DFT results

diamond cubic Si in Fd-3m, Sn on Si's site next to a vacancy of Si, charge +1, spin 1/2, about C2h symmetry, nucleus: Si with 3 Si at 2.35 to 2.39 Å and 1 Sn at 2.87 Å, with the most spin, mean of 2 alike by DD-PBE0 on HSE06 geometries (remark: sensitive to the k-mesh; the isotropic part lacks core polarization) → isotropic hyperfine constant a(²⁹Si) -128 MHz, anisotropic ²⁹Si hyperfine constant b (A∥ = a + 2b) -20.2 MHz
a free-standing (010) film of 6 cation layers cut from monoclinic (P21/c) HfO2, with 3 H2O taken up on each face per 26 Å² cell by one-shot HSE06 on r2SCAN+rVV10 orbitals and geometries (remark: not checked against measurements; some molecules are loosely bound and turn easily; sensitive to the arrangement of H; the k-mesh can miss a band edge) → bulk-referenced electron affinity (average of the two surfaces) 0.69 eV